According to DFT (PBEsol), GeSe2 (space group P3121) has a Γ-point frequency of the computational cell's topmost phonon branch of 276.6 cm^-1. According to DFT (r2SCAN), K2PbPBr (space group Cmmm) (remark: doubtful: the k-mesh, or the interpolation on it, may be too coarse) has a Γ-point frequency of the computational cell's topmost phonon branch of 275.8 cm^-1. According to DFT (PBE), a sheet of ordered GeSe0.25S0.75 has a Γ-point frequency of the computational cell's topmost phonon branch of 321.0 cm^-1 and a mixing enthalpy ΔH_mix with respect to GeSe and GeS in the same 2D structure of 4.707 meV atom⁻¹. According to DFT (PBEsol), MgAl2Se4 (space group Fd-3m) has a Γ-point frequency of the computational cell's topmost phonon branch of 367.3 cm^-1, a Poisson's ratio (Hill) of 0.325, a polycrystalline longitudinal elastic wave velocity vl of 4.981 km s⁻¹, a transverse sound velocity vt of the polycrystalline aggregate of 2.535 km s⁻¹ and a θD from the mean sound velocity of 301.6 K.